DFT results

compound	symmetry	case	method	remark	result
tetragonal TaNbW₄Mo₂	#115	-	PET-OMat-S (machine-learned potential)	-	lowest zone-centre optic mode frequency (negative when imaginary) 122.6 1/cm
BiOI (bismuth oxyiodide)	-	free-standing 2D crystal, +0.75% biaxial strain in its plane	rSCAN	-	directional harmonic mean hole mass ⟨1/mh*⟩⁻¹ 0.503 m0; E_strained − E_unstrained 1.043 meV/atom; mean in-plane stress (σxx + σyy)/2 (negative in compression) 0.908 N/m
Fe2Pt2CoNi2	C2/m	-	PBEsol	-	calculated band gap 0.00 eV
La4O3	I4/mmm	-	PBEsol	-	electronic density of states near the Fermi level (within about 0.2 eV) 0.680 states/eV per atom
NaLiCoS2	Cm	-	r2SCAN	-	average distance from the Co site to its 4 nearest neighbors 2.354 angstrom
tetragonal BaEu₄Y₄	#139	-	PET-OMat-S (machine-learned potential)	-	C44 18.39 GPa; Hill-averaged Poisson ratio 0.262; polycrystalline P-wave velocity 2.597 km s⁻¹; aggregate shear-wave velocity VS 1.474 km s⁻¹; Debye temperature from elastic wave velocities 145.0 K
Y3RhAgPdGa3	P-6	-0.75% uniaxial strain along [11-20]	HSE06	-	electronic density of states near the Fermi level (within about 0.2 eV) 0.663 states/eV per atom; E_strained − E_unstrained 0.534 meV/atom; uniaxial stress (tension positive) -0.365 GPa
trigonal CdSb₂O₆	#162	-	LDA	doubtful: it includes the strain energy of another functional's geometry	formation enthalpy -1.68 eV per atom
tetragonal FePtAgCu	#119	-	MACE-MPA-0 (machine-learned potential)	-	C44 90.47 GPa; Hill-averaged Poisson ratio 0.338; polycrystalline P-wave velocity 4.401 km s⁻¹; aggregate shear-wave velocity VS 2.178 km s⁻¹; Debye temperature from elastic wave velocities 299.0 K
trigonal HfW₂O₈ (hafnium tungstate)	#164	+2% biaxial strain in the (0001) plane	DD-RSH-CAM	-	calculated band gap 6.48 eV
monoclinic CrTa₄NbB₆	#10	-	r2SCAN+rVV10	-	formation enthalpy -0.54 eV per atom
trigonal Al₆P₃AsSb₂	#156	-	HSE06	-	calculated lowest direct bandgap 1.297 eV; directional harmonic mean hole mass ⟨1/mh*⟩⁻¹ 0.279 m0
WSnS4	Cm	-	r2SCAN+D3(BJ)	-	atomic volume 20.8 Å³ per atom
rhombohedral Ta₄C₃P	#166	-	HSE06	-	atomic volume 12.2 Å³ per atom
CaRhFeAsP	Imm2	-	r2SCAN	-	d_max from As to its first coordination shell 2.996 angstrom
cubic K₂UBr₆	#225	-	HSE06	-	largest on-site spin moment 1.955 μ_B